First-principles data

Task: estimate the r²SCAN result for H-decorated O vacancy near the interface of amorphous SiO₂ on amorphous InGaZnO₄ (interface model 2) (6.6 angstroms inside the InGaZnO₄ (amorphous) from interface 1) (remark: one site in one model; a nearby site is lower; a lower state of another sort isn't counted; a lower structure may be missing; the passivant doesn't stay bonded at the defect; includes a wider rearrangement of the stack; its depth differs with its charge; not checked against measurements).
Answer: binding energy (positive if bound) relative to interstitial H 5.0 Å into the amorphous InGaZnO4 (Fermi level at the VBM of amorphous InGaZnO4) 1.76 eV